Calculated properties

formula	symmetry	case	method	remark	cell spin magnetic moment [μ_B]	largest on-site spin moment [μ_B]
InSc$_{6}$N$_{7}$	I4/mmm	C replacing N (site 3 of 4), doped with 14.3% carbon	DFT-LDA	doubtful	0.178	0.064